First-principles data

According to r2SCAN+U, FeGeF$_4$ (Pmn2$_1$, orthorhombic) has a calculated bandgap of 3.46 eV.

According to HSE06, NiIr2 (I4/mmm) has a calculated bandgap of 0.00 eV.

At the HSE06 level, NaMn(SO$_4$)$_2$ (C2/m, monoclinic) shows a calculated bandgap of 2.76 eV.

At the HSE06 level, CsInP (C2/m, monoclinic) shows a calculated bandgap of 1.14 eV.

According to HSE06, Fr$_2$GeF$_6$ (P$\bar{3}$m1, trigonal) has a calculated bandgap of 8.20 eV.

According to HSE06, Tb$_7$CoI$_{12}$ (R$\bar{3}$, rhombohedral) (remark: 4f levels left out) has a calculated bandgap of 0.62 eV.

At the r2SCAN+rVV10 level, Na$_2$SrThS$_4$ (P2/m, monoclinic) shows a calculated bandgap of 2.71 eV.

At the HSE06 level, Cs2CoBr4Cl2 (Immm) shows a calculated bandgap of 0.00 eV.

At the r²SCAN level, Sc2VAl3 (R-3m) shows a calculated bandgap of 0.00 eV.

According to HSE06, TlInP2S6 (P-1) has a calculated bandgap of 2.77 eV.

At the r²SCAN level, MgCd$_2$ZnO$_4$ (Imma, orthorhombic) shows a calculated bandgap of 0.99 eV.

At the HSE06 level, Ca$_2$MgRuO$_6$ (P2$_1$/c, monoclinic) shows a calculated bandgap of 0.78 eV.